We ran DFT (PBEsol) on a neutral Ti vacancy (6-fold site) in Pb3ZrTi2O9 (space group Cm) (30-atom cell, from the pure elements) and found that its formation enthalpy is 12.1 eV.
We ran DFT-LDA on a sheet of Mo2SSe2Te (space group P21/m) (2 layers) and found that its ionization potential (IP) is 5.5 eV.
When a (100)-oriented surface of ordered Ta0.5Nb0.5N (space group Imm2, #44) (8.7 Å film) is calculated with DFT (PBE) (remark: doubtful: it includes the strain energy of another functional's geometry), the specific surface energy is 3.2 J m⁻².
We ran DFT (PBEsol) on LaNi2B2C (space group I4/mmm) and found that its calculated energy band gap is 0.0 eV.
When CoAg (space group P-6m2, #187) is calculated with DFT (PBEsol), the net spin moment is 0.8 Bohr magnetons per atom.
When a neutral F vacancy (next to 1 Zn) in Rb2CaZnF6 (space group P4/mmm) (30-atom cell, from the pure elements) is calculated with PBEsol+D3 (remark: doubtful: it includes the strain energy of another functional's geometry), the formation enthalpy is 6.3 eV.
We ran HSE06@PBE on a (11-20)-oriented surface of α-LiGaO2 (space group R-3m, #166) (5.8 Å film) and found that its calculated lowest direct bandgap is 4.185 eV. In experiments on bulk LiGaO2 (orthorhombic, Pna21), the band gap is 5.6 eV.
We ran PBE+D3(BJ) on a 2D form of Sn2NBr (space group Pmn2_1, #31) (2 layers) and found that its cleavage energy is 0.3 J m⁻².
When Sr2TiSnO6 (space group Fm-3m, #225) is calculated with MACE-MPA-0 (machine-learned potential), the mean atomic volume is 13 Å³ per atom.
When the (110) surface of CoCu2Ti (space group P4mm) (6.4 Å film) is calculated with DFT (PBE) (remark: doubtful), the DOS within ~0.2 eV of E_F is 0.479 states/eV per atom.
We ran DFT (PBEsol) on the (101) surface of Bi2O2Te (space group I4/mmm) (11.4 Å film) and found that its calculated energy band gap is 0.6 eV.
When a (110)-oriented surface of HfSiO4 (space group F-43m, #216) (5.8 Å film) is calculated with DFT (PBE), the ionization potential (IP) is 5.4 eV.